[r2SCAN meta-GGA] amorphous In-Ga-Zn oxide (In:Ga:Zn = 1:3:6), Zn atom (bonded to 4 O; 2.76 Å from the defect) at an O vacancy (charge +2; the missing O was bonded to 1 Ga and 3 Zn; nearest metals Zn at 2.0 Å, Zn at 2.5 Å, Zn at 2.8 Å, Zn at 2.8 Å and Ga at 3.0 Å) (remark: such values missed their lab check; a learned potential made the glass; includes a lasting rearrangement of the glass): ⁶⁷Zn NQCC (C_Q) = 24.7 MHz, EFG asymmetry parameter η = 0.69
[r2SCAN+rVV10//rev-vdW-DF2] surface decomposition of CNH₂* to CNH* + H* on the Si termination of Mo₅Si₃(110) (remark: the same calculation in rev-vdW-DF2 missed its lab check): E_TS − E_IS, with the adsorbed reactant as initial state = 1.59 eV
[r2SCAN meta-GGA] vacancy-compensated, anion-doped Pca2₁ Hf₀.₅Zr₀.₅O₂ with N on 3.12% of anion sites and 1.56% of O sites empty, (001) film at -2% biaxial strain, one quasi-random Hf16Zr16O61N2 cell, single domain, axis 1 the long one and 3 along the polarization as counted from fluorite (remark: not checked against measurements; functionals disagree widely): piezoelectric coefficient e33 = -0.39 C m⁻²
[PBE0-D3(BJ)//ωB97X-D3(BJ)] gas-phase ion-pair formation e⁻ + Sc(OH)(OiPr)2 → Sc(OiPr)2⁺ + OH⁻ + e⁻ (remark: not checked against measurements): thermodynamic threshold energy at 0 K = 9.16 eV
[r2SCAN ΔSCF on r2SCAN+rVV10 geometries] (001)-oriented anatase TiO₂ after surface hydroxylation (4.7 × 10¹⁴ terminal OH groups/cm²), C atom (in C12H21O2Ti; bonded to 3 H and C; one of 5 alike) of the adsorbed product of the step O-H* + Ti(C5Me5)(OMe)3 → O-Ti(C5Me5)(OMe)2* + MeOH, coverage 0.78 per nm² (remark: not checked against measurements; the real surface's full reconstruction is left out; the product may have lower forms): core-level C 1s binding-energy shift (relative to C bonded to 3 H and C in gaseous Ti(C5Me5)(OMe)3) = 0.17 eV, initial-state part of the C 1s shift (relative to C bonded to 3 H and C in gaseous Ti(C5Me5)(OMe)3) = 0.92 eV, final-state (screening) part of the C 1s shift (relative to C bonded to 3 H and C in gaseous Ti(C5Me5)(OMe)3) = -0.75 eV
[DFT (PBEsol)] (Zn, Zr)-codoped w-AlN with Zn on 16.7% and Zr on 16.7% of cation sites, (0001) film at +2% biaxial strain, one quasi-random Al32Zn8Zr8N48 cell, lowest unconstrained path found for polarization reversal in 48 formula units (remark: not checked against measurements): polarisation switching barrier = 59.7 meV per formula unit
[r2SCAN meta-GGA] ScAl [Pm3̄m, cubic], freestanding 2.39 nm (110) film, 10 atomic layers: separation of atomic planes 1 and 2 from the top after relaxation = 2.402 angstrom, separation of atomic planes 2 and 3 from the top after relaxation = 2.439 angstrom, separation of atomic planes 3 and 4 from the top after relaxation = 2.365 angstrom
[r2SCAN meta-GGA] amorphous Ga-Zn-O with Ga:Zn = 2:1, O atom (bonded to 2 Ga and 1 Zn; 3.06 Å from the defect) at an O vacancy (charge 0; the missing O was bonded to 2 Ga and 1 Zn; nearest metals Ga at 1.5 Å, Ga at 1.6 Å, Zn at 3.3 Å, Ga at 3.3 Å and Ga at 3.5 Å) (remark: such values missed their lab check; a learned potential made the glass): ¹⁷O quadrupole coupling C_Q (eQV_zz/h) = 3.58 MHz, EFG asymmetry parameter η = 0.55
[rev-vdW-DF2//r2SCAN+rVV10] diamond(111):H, one H on each outermost C, etch step (*C)2CH2 + H(g) → (*C)CH3 + *C• (H• breaking the C-C back bond; once the site has reacted with 1 H2), 0.88 nm² cell (remark: r2SCAN+rVV10 missed its lab check on barriers; its electronic state is in doubt; semilocal DFT tends to lower or remove radicals' barriers): reverse activation barrier, E_a,rev = 2.15 eV
[HSE06 on r2SCAN+rVV10 geometries] parallel bilayer of GaSe-type AlTe in AbbA BccB stacking, sites lettered from the bottom, anions in capitals (remark: not checked against measurements): electrostatic potential offset Δφ of the upper layer relative to the lower (averaged over atomic positions) = -20.5 mV
[optB88-vdW on rev-vdW-DF2 geometries] Ta(110) (clean surface), ordered monolayer of the phosphonic acid C11H25O4P (R-PO(OH)2 → RPO3H* + ½ H2, R = 11-hydroxyundecyl), 3.72 molecules per nm², 2 per cell (remark: not checked against measurements): ΔE_rxn per molecule (vs uncoated surface + gas, negative if favourable) = -4.41 eV
[harmonic transition-state theory on optB88-vdW//rev-vdW-DF2] the reaction CoCl2* → CoCl* + Cl* on Al/Co-terminated CoAl(110) precovered with 5.5 C2H5 per nm², 0.91 nm² cell (remark: the same calculation in rev-vdW-DF2 missed its lab check on clean surfaces' barriers; the layer rearranges into a higher form than its reference, and a lower one may exist; the saddle has no imaginary mode on a rigid slab; the search may have missed a lower arrangement of the layer): log10(k_1/s⁻¹), forward step, T = 200 °C = 12.2, log10(k_1/s⁻¹), forward step, T = 300 °C = 12.2, log10(k_1/s⁻¹), forward step, T = 400 °C = 12.3